Computed values

At the DFT-PBEsol level, SnGe2C2Si7 in Cm shows a ΔE_mix vs. Cm SnGe4Si7 and Cm SnC4Si7 of 42.59 meV/atom.